DFT results

| Compound | Theory | Remark | Dissociation energy at 0 K [eV] |
|---|---|---|---|
| rearranged SeO₂Br⁺ → SeO₂⁺ + Br (gas phase) | ωB97M-V//ωB97X-D3(BJ) | not checked against measurements | 2.72 |
| gas-phase dissociation CMe⁻ → C⁻ + CH3 | ωB97M-V//ωB97X-D3(BJ) | not checked against measurements | 2.92 |